Calculated properties

Formula; Case; Method; Remark; IR band intensity per simulation cell (electric field along the surface normal) [km/mol]
adsorbate-free Si(001)-(2x1); band of the umbrella of SnH3 bonded to Ge (one mode per cell) at the reacting site after the step SnH4(g) → SnH3* + H* (at neighbouring atoms of two dimers in one row (bare Ge and bare Ge)), 2.4 nm² cell; r2SCAN+rVV10; "not checked against measurements; the product may have lower forms"; 160
a-InGaZnO4 (6.9 OH/nm²); "band of the Mo-Cl stretch of Cl bonded to Mo (mixed with the In-O stretch of OH bonded to Ga and In; one mode per cell) at the reacting site before the step O-MoO2Cl* + H2O → O-MoO2(OH)* + HCl (earlier: MoO2Cl2 binds at O-H and loses Cl as HCl), 1.2 nm² cell"; rev-vdW-DF2; "not checked against measurements; one small patch, and a learned potential made the glass; less sure, as it couples to atoms that were held"; 2.4
low-cristobalite SiO2(101) (single-silanol coverage: 4.9 nm⁻²); "band of the C-C stretch of CH bonded to two C and Hf (mixed with the bend of CH bonded to two C and Hf; C-C stretch of CH3 bonded to C; the highest in wavenumber of 3 such; 2 modes per cell) at the reacting site after the step O-H* + Hf(MeCp)2Me(OMe) → O-Hf(MeCp)2Me* + MeOH, 1.6 nm² cell"; r2SCAN+rVV10; "not checked against measurements; the product may have lower forms"; 1.6
clean Ru(0001); "band of the antisymmetric W-F stretch of F bonded to Ru and W (the higher in wavenumber of 2 such; one mode per cell) at the reacting site after the step WF6 → WF5* + F*, 1.0 nm² cell"; rev-vdW-DF2; "not checked against measurements; the product may have lower forms"; 0.0
(0001) surface of β-Si3N4 bearing 6.0 NH2 and 6.0 NH per square nanometer; "band of the bend of CH bonded to two C (the 7th highest in wavenumber of 9 such; one mode per cell) at the reacting site after the step N-H* + SiPh(OMe)3 → N-SiPh(OMe)2* + MeOH, 1.5 nm² cell"; rev-vdW-DF2; "not checked against measurements; the product may have lower forms"; 0.4
bare monoclinic HfO2(-111); "band of the rock of CH3 bonded to Si (mixed with the antisymmetric Si-C stretch of CH3 bonded to Si; the 2nd highest in wavenumber of 3 such; 2 modes per cell) at the reacting site after the step SiMe3Cl → SiMe3* + Cl*, 1.3 nm² cell"; r2SCAN+rVV10; "not checked against measurements; the product may have lower forms"; 0.8
clean Mo(110); band of the wag of H bonded to Mo and Si (one mode per cell) at the reacting site before the step SiH3* → SiH2* + H* (earlier: SiH4 dissociates at its bond to H), 1.1 nm² cell; rev-vdW-DF2; not checked against measurements; 0.0
otherwise H-covered Ge(110); band of the antisymmetric Ge-H stretch of GeH3 bonded to Ge (2 modes per cell) at the reacting site before the step GeH3* → GeH* + H2(g) (at two bonded surface atoms (Ge-GeH3 and Ge-H)), 1.4 nm² cell; r2SCAN+rVV10; not checked against measurements; 0.9
hydroxylated α-Al2O3(0001), with 15.3 bridging OH per nm²; "band of the Al-O stretch of OH bonded to two Al and Hf (the higher in wavenumber of 2 such; one mode per cell) at the reacting site before the step O-H* + (O)2HfCl2* → (O)3HfCl* + HCl (earlier: HfCl4 binds at O-H and loses Cl as HCl, then the grafted group loses Cl as HCl to another O-H), 1.4 nm² cell"; rev-vdW-DF2; "not checked against measurements; less sure, as it couples to atoms that were held"; 24